Simulation summary

[PBEsol] trigonal Cu2InAlO4 in P-3m1, trigonal: wavenumber of the lowest-lying optical phonon at the Brillouin zone centre (negative if imaginary) = 46.75 cm⁻¹
[PBE] CaPbTi2O6 in P4mm, +0.75% uniaxial strain along [110]: volume per atom = 13.4 Å3/atom